| Compound | Case | Method | Remark | Result |
|---|---|---|---|---|
| In-Ga-O in the amorphous phase (In:Ga at. ratio 1:2) | O atom (bonded to 1 In and 2 Ga; 2.58 Å from the defect) at an O vacancy (charge +2; the missing O was bonded to 2 Ga; nearest metals Ga at 2.2 Å, Ga at 2.7 Å, Ga at 2.9 Å, In at 3.4 Å and In at 3.5 Å) | r²SCAN | such values missed their lab check; a learned potential made the glass | ¹⁷O C_Q 5.36 MHz; asymmetry parameter η of the electric field gradient tensor 0.64 |
| a-In–Ga–Zn–O with cation ratio In:Ga:Zn = 1:3:6 | O atom (bonded to 1 In and 2 Zn; 3.76 Å from the defect) at an O vacancy holding one H (charge +1; as H on metal; the missing O was bonded to 4 Zn; nearest metals Zn at 2.0 Å, Zn at 2.0 Å, Zn at 2.9 Å, Zn at 2.9 Å and Zn at 3.3 Å) | HSE06 on r2SCAN geometries | such values missed their lab check; a learned potential made the glass | ¹⁷O C_Q 5.31 MHz |
| Ga-Zn-O in the amorphous phase (Ga:Zn at. ratio 5:1) | O atom (bonded to 3 Ga; 2.90 Å from the defect) at interstitial H (charge -1; as H on metal; nearest metals Ga at 1.5 Å, Zn at 2.0 Å, Ga at 3.0 Å, Ga at 3.3 Å and Ga at 3.3 Å) | r²SCAN | such values missed their lab check; a learned potential made the glass; usually not the lowest form at this charge; includes a lasting rearrangement of the glass | ¹⁷O C_Q 6.29 MHz; asymmetry parameter η of the electric field gradient tensor 0.45 |
| a-In–Ga–Zn–O with cation ratio In:Ga:Zn = 5:1:6 | O atom (bonded to 1 Ga and 2 Zn at 1.82 to 1.94 Å), defect-free, melt-quenched sample 6 | r2SCAN with semicore states | such values missed their lab check; a learned potential made the glass | ¹⁷O C_Q 3.07 MHz |
| amorphous In-Ga oxide (In:Ga = 3:1) | O atom (of a hydroxyl; neighbours In at 2.20 Å (which has 5 O), In at 2.24 Å (6 O), In at 2.27 Å (6 O); H at 1.017 Å; 1.02 Å from the defect) at an O vacancy holding two H (charge +2; as one H on metal and a hydroxyl; the missing O was bonded to 4 In; nearest metals In at 2.2 Å, In at 2.2 Å, In at 2.2 Å, In at 2.7 Å and In at 3.8 Å) | r²SCAN | such values missed their lab check; a learned potential made the glass; the sign means little, as η is near 1 | ¹⁷O C_Q 3.59 MHz; asymmetry parameter η of the electric field gradient tensor 0.90 |
| Ga-Zn-O in the amorphous phase (Ga:Zn at. ratio 1:5) | O atom (bonded to 1 Ga and 3 Zn; 2.97 Å from the defect) at an O vacancy (charge 0; the missing O was bonded to 1 Ga and 2 Zn; nearest metals Ga at 1.5 Å, Zn at 1.5 Å, Zn at 1.8 Å, Ga at 3.1 Å and Zn at 3.2 Å) | HSE06 on r2SCAN geometries | such values missed their lab check; a learned potential made the glass | ¹⁷O C_Q 3.05 MHz |
| a-In–Ga–Zn–O with cation ratio In:Ga:Zn = 1:2:1 | O atom (bonded to 1 Ga and 2 Zn; 3.50 Å from the defect) at interstitial H (charge -1; as a hydroxyl; nearest metals In at 2.6 Å, In at 2.6 Å, Ga at 2.7 Å, Ga at 2.8 Å and Ga at 3.0 Å) | HSE06 on r2SCAN geometries | such values missed their lab check; a learned potential made the glass; metals trap two of the electrons, and in HSE06 such forms are almost never as stable as charge +1; includes a lasting rearrangement of the glass | ¹⁷O C_Q 4.44 MHz |
| amorphous In-Ga-Zn oxide (In:Ga:Zn = 3:2:1) | O atom (bonded to 2 In and 1 Ga; to 2 In, 1 Ga and 1 Zn without the defect; 1.80 Å from the defect) at interstitial H (charge -1; as a hydroxyl; nearest metals Zn at 2.4 Å, Ga at 2.4 Å, Ga at 2.5 Å, Ga at 2.7 Å and In at 2.9 Å) | LAK on r2SCAN geometries | such values missed their lab check; a learned potential made the glass; metals trap two of the electrons, and in HSE06 such forms are almost never as stable as charge +1; includes a lasting rearrangement of the glass | ¹⁷O C_Q -3.59 MHz |
| amorphous Ga-Zn oxide (Ga:Zn = 1:1) | O atom (bonded to 1 Ga and 2 Zn; 2.97 Å from the defect) at interstitial H (charge -1; as H on metal; nearest metals Zn at 1.7 Å, Zn at 1.7 Å, Ga at 2.6 Å, Ga at 3.0 Å and Zn at 3.4 Å) | HSE06 on r2SCAN geometries | such values missed their lab check; a learned potential made the glass; the structure isn't a minimum in HSE06; usually not the lowest form at this charge | ¹⁷O C_Q 5.55 MHz |
| a-In–Ga–Zn–O with cation ratio In:Ga:Zn = 3:1:1 | O atom (bonded to 2 Ga and 1 Zn at 1.82 to 1.99 Å), defect-free, melt-quenched sample 6 | LAK on r2SCAN geometries | such values missed their lab check; a learned potential made the glass | ¹⁷O C_Q 3.78 MHz |
| a-In–Ga–Zn–O with cation ratio In:Ga:Zn = 4:1:1 | O atom (bonded to 1 In and 2 Ga at 1.83 to 2.12 Å), defect-free, melt-quenched sample 5 | LAK on r2SCAN geometries | such values missed their lab check; a learned potential made the glass | ¹⁷O C_Q 3.60 MHz |
| Ga-Zn-O in the amorphous phase (Ga:Zn at. ratio 2:1) | O atom (bonded to 2 Ga and 1 Zn; 2.87 Å from the defect) at interstitial H (charge +1; as a hydroxyl; nearest metals Ga at 2.4 Å, Ga at 2.5 Å, Zn at 2.5 Å, Ga at 2.6 Å and Ga at 3.4 Å) | r²SCAN | such values missed their lab check; a learned potential made the glass; includes a lasting rearrangement of the glass | ¹⁷O C_Q 5.75 MHz; asymmetry parameter η of the electric field gradient tensor 0.62 |
| a-In–Ga–Zn–O with cation ratio In:Ga:Zn = 10:1:1 | O atom (bonded to 3 In; 2.97 Å from the defect) at two interstitial H from a split H2 (charge 0; as one H on metal and a hydroxyl; the metals nearest to either H are In at 1.9 Å, In at 2.0 Å, In at 2.5 Å, In at 2.6 Å and In at 2.7 Å) | r²SCAN | such values missed their lab check; a learned potential made the glass | ¹⁷O C_Q 5.60 MHz; asymmetry parameter η of the electric field gradient tensor 0.14 |
| a-In–Ga–Zn–O with cation ratio In:Ga:Zn = 2:3:1 | O atom (bonded to 1 Ga and 2 Zn; 3.08 Å from the defect) at an O vacancy (charge +2; the missing O was bonded to 2 In and 1 Ga; nearest metals In at 1.7 Å, Ga at 2.1 Å, In at 2.5 Å, Ga at 2.8 Å and Zn at 3.0 Å) | HSE06 on r2SCAN geometries | such values missed their lab check; a learned potential made the glass; includes a lasting rearrangement of the glass | ¹⁷O C_Q 6.83 MHz |
| In-Zn-O in the amorphous phase (In:Zn at. ratio 2:1) | O atom (bonded to 2 In and 1 Zn; 3.16 Å from the defect) at an O vacancy holding one H (charge +1; as H on metal; the missing O was bonded to 2 In and 2 Zn; nearest metals Zn at 1.8 Å, Zn at 2.0 Å, In at 2.1 Å, In at 3.0 Å and In at 3.7 Å) | r²SCAN | such values missed their lab check; a learned potential made the glass; includes a lasting rearrangement of the glass | ¹⁷O C_Q 4.51 MHz; asymmetry parameter η of the electric field gradient tensor 0.17 |
| a-In–Ga–Zn–O with cation ratio In:Ga:Zn = 1:4:1 | O atom (neighbours Ga at 1.80 Å (which has 4 O), Ga at 1.83 Å (5 O); 2.92 Å from the defect) at an O vacancy holding one H (charge -1; as H on metal; the missing O was bonded to 3 Ga; nearest metals Ga at 1.7 Å, Ga at 1.7 Å, Ga at 1.7 Å, Ga at 3.5 Å and Ga at 3.7 Å) | HSE06 on r2SCAN geometries | such values missed their lab check; a learned potential made the glass; metals trap two of the electrons, and in HSE06 such forms are almost never as stable as charge +1 | ¹⁷O C_Q -7.76 MHz; asymmetry parameter η of the electric field gradient tensor 0.18 |
| amorphous InGaZnO4 of low density (5.53 g/cm³) | O atom (bonded to 3 In; 3.17 Å from the defect) at an O vacancy with one H 2.7 Å away (charge -1; as H on metal; the missing O was bonded to 2 In and 1 Zn; the metals nearest to the vacant site are Zn at 1.7 Å, In at 1.7 Å, In at 2.3 Å, Zn at 3.2 Å and In at 3.3 Å) | r²SCAN | such values missed their lab check; a learned potential made the glass; metals trap two of the electrons, and in HSE06 such forms are almost never as stable as charge +1 | ¹⁷O C_Q 3.91 MHz; asymmetry parameter η of the electric field gradient tensor 0.79 |
| a-In–Ga–Zn–O with cation ratio In:Ga:Zn = 3:1:2 | O atom (bonded to 2 In, 1 Ga and 1 Zn; 2.77 Å from the defect) at an O vacancy with one H 4.0 Å away (charge -1; as H on metal; the missing O was bonded to 2 In and 2 Zn; the metals nearest to the vacant site are In at 1.3 Å, In at 1.7 Å, In at 2.8 Å, Zn at 3.8 Å and Ga at 3.8 Å) | r²SCAN | such values missed their lab check; a learned potential made the glass; metals trap two of the electrons, and in HSE06 such forms are almost never as stable as charge +1 | ¹⁷O C_Q 1.43 MHz; asymmetry parameter η of the electric field gradient tensor 0.51 |
| non-crystalline In2O3 | O atom (bonded to 4 In; 2.86 Å from the defect) at interstitial H (charge -1; as H on metal; nearest metals In at 1.7 Å, In at 2.2 Å, In at 2.6 Å, In at 2.8 Å and In at 2.9 Å) | HSE06 on r2SCAN geometries | such values missed their lab check; a learned potential made the glass; usually not the lowest form at this charge; the sign means little, as η is near 1 | ¹⁷O C_Q 1.24 MHz |
| non-crystalline Ga2O3 | O atom (bonded to 3 Ga; 3.30 Å from the defect) (the higher in coupling of 2 such) at interstitial H (charge -1; as H on metal; nearest metals Ga at 1.6 Å, Ga at 2.8 Å, Ga at 2.9 Å, Ga at 3.0 Å and Ga at 3.2 Å) | r²SCAN | such values missed their lab check; a learned potential made the glass; usually not the lowest form at this charge | ¹⁷O C_Q 6.05 MHz; asymmetry parameter η of the electric field gradient tensor 0.22 |
| amorphous In-Zn oxide (In:Zn = 1:2) | O atom (bonded to 2 In and 2 Zn; 2.84 Å from the defect) at an O vacancy (charge 0; the missing O was bonded to 2 In and 2 Zn; nearest metals In at 1.5 Å, Zn at 1.9 Å, Zn at 2.4 Å, In at 2.5 Å and Zn at 2.9 Å) | r²SCAN | such values missed their lab check; a learned potential made the glass; includes a lasting rearrangement of the glass | ¹⁷O C_Q -2.40 MHz; asymmetry parameter η of the electric field gradient tensor 0.31 |
| Ga-Zn-O in the amorphous phase (Ga:Zn at. ratio 1:2) | O atom (bonded to 1 Ga and 3 Zn; 3.34 Å from the defect) at an O vacancy holding two H (charge 0; as two H on metals; the missing O was bonded to 4 Zn; nearest metals Zn at 1.6 Å, Zn at 1.8 Å, Zn at 2.3 Å, Zn at 2.6 Å and Zn at 3.4 Å) | HSE06 on r2SCAN geometries | such values missed their lab check; a learned potential made the glass | ¹⁷O C_Q -3.00 MHz |
| In-Ga-O in the amorphous phase (In:Ga at. ratio 1:5) | O atom (neighbours Ga at 1.88 Å (which has 5 O), Ga at 1.90 Å (5 O), Ga at 1.97 Å (4 O); 2.43 Å from the defect) at interstitial H (charge -1; as H on metal; nearest metals Ga at 1.6 Å, Ga at 1.7 Å, Ga at 2.7 Å, Ga at 3.1 Å and Ga at 3.1 Å) | LAK on r2SCAN geometries | such values missed their lab check; a learned potential made the glass; usually not the lowest form at this charge | ¹⁷O C_Q 5.46 MHz; asymmetry parameter η of the electric field gradient tensor 0.44 |
| In-Ga-O in the amorphous phase (In:Ga at. ratio 2:1) | O atom (bonded to 2 In and 2 Ga; 3.10 Å from the defect) at an O vacancy (charge +2; the missing O was bonded to 2 In and 1 Ga; nearest metals In at 2.2 Å, In at 2.2 Å, Ga at 2.9 Å, In at 3.1 Å and Ga at 3.2 Å) | HSE06 on r2SCAN geometries | such values missed their lab check; a learned potential made the glass | ¹⁷O C_Q 4.60 MHz |